Calculated properties

| compound | space group | case | theory | remark | total spin population on the Al atoms [electrons] | total spin population on the N atoms [electrons] | total spin population on the O atoms [electrons] | total spin population on the Zn atoms [electrons] |
|---|---|---|---|---|---|---|---|---|
| alpha-Al2O3 | R-3c, #167 | Zn dopant on an Al site paired with a N dopant on an O site, charge +1, spin 1/2, about C1 symmetry | HSE06 | this charge is never the stable one | 0.02 | 0.72 | 0.25 | 0.02 |